Simulation summary

Task: estimate the DFT (r2SCAN) result for tetragonal CuIn$_2$PSe$_2$ (I$\bar{4}$m2).
Answer: bulk modulus 63 GPa

Task: estimate the r2SCAN+rVV10 result for a (12$\bar{3}$2)-oriented surface of trigonal W$_5$Mo (P$\bar{3}$m1).
Answer: workfunction 4.35 eV

Task: estimate the DFT (r2SCAN) result for monoclinic Na$_6$Bi$_2$Mg$_2$HgCdO$_{12}$ (P2).
Answer: formation enthalpy -1.65 eV atom⁻¹

Q: What does DFT (r2SCAN) give for hexagonal AuBe$_2$ (P6$_3$/mmc)?
A: The formation enthalpy is -0.08 eV atom⁻¹.

Task: estimate the G0W0 with the Bethe-Salpeter equation (from r2SCAN) result for cubic ZrOS (P2$_1$3).
Answer: lowest direct exciton energy (G0W0+BSE) 4.15 eV and calculated exciton binding energy E$_b$ accounted for in the optical band gap 0.34 eV

Task: estimate the r2SCAN+rVV10 result for a (0 1 0)-oriented surface of triclinic RuW$_2$Te$_4$ (P$\bar{1}$).
Answer: surface energy per unit area 0.42 J m-2

Task: estimate the DFT (r2SCAN) result for Mg4PtCu (I422).
Answer: total magnetic moment per atom 0.00 μ_B/atom

Q: What does PBEsol, with the gap widened to HSE06's give for tetragonal AgAl$_2$AsTe$_2$ (I$\bar{4}$m2) (carriers: holes)?
A: The high-frequency dielectric constant with the band gap corrected to the HSE06 value is 8.1 and the static permittivity ε$_s$ (HSE06-corrected band gap) is 10.0.